At the BEEF-vdW level, KTi6C4O4 (P2_1/m, No. 11) (compare: mixture) shows a formation energy calculated with the BEEF-vdW functional of -1.732 eV/atom, a BEEF-vdW ensemble standard deviation of the formation energy of 0.166 eV/atom, an uncertainty in the energy above the competing-phase mixture of 11 meV/atom and an ensemble fraction with E < E(competing-phase mixture) of 5 %.
At the BEEF-vdW level, MnPdTe (F-43m, No. 216) (compare: mixture) shows a formation energy calculated with the BEEF-vdW functional of -0.268 eV/atom, a BEEF-vdW ensemble standard deviation of the formation energy of 0.190 eV/atom, an uncertainty in the energy above the competing-phase mixture of 57 meV/atom and an ensemble fraction with E < E(competing-phase mixture) of 4 %.
At the BEEF-vdW level, NP-LaPtSn (compare: structure) shows a formation energy calculated with the BEEF-vdW functional of -1.025 eV/atom, a BEEF-vdW ensemble standard deviation of the formation energy of 0.106 eV/atom, an ensemble standard deviation of the energy relative to the lower-energy structure reported in its trial of 11 meV/atom and an ensemble fraction with E < E(lower structure reported in the trial) of 0.00 %.
At the BEEF-vdW level, CsY2Au6 (P6/mmm, No. 191) (compare: mixture) shows a formation energy calculated with the BEEF-vdW functional of -0.634 eV/atom, a BEEF-vdW ensemble standard deviation of the formation energy of 0.127 eV/atom, an uncertainty in the energy above the competing-phase mixture of 25 meV/atom and an ensemble fraction with E < E(competing-phase mixture) of 0.00 %.